Formula, System, Functional, Remark, Result
SiO2 on Si(001) under 1.5% biaxial compression, "Si dangling bond (backed by three Si, a centre of the Pb family) near the interface, 0.9 Å deep in Si, measured from interface 1", r²SCAN, one site in one model; the same calculation in HSE06 failed its lab check, thermodynamic transition level ε(0/-1) relative to the Si valence band maximum 0.46 eV
an O vacancy near the interface of HfO2/SiO2 on Si(001), "3.5 Å into the amorphous HfO2 from interface 2, the first interface of SiO2 with HfO2, at a site bonded to 3 Hf", r²SCAN, one site in one model; one charge is only metastable; the glass itself may hold the carrier; the defect moves or rebonds away from this site; a lower structure may be missing; the same calculation in HSE06 missed its lab check, thermodynamic transition level ε(+2/0) relative to the Si valence band maximum 1.41 eV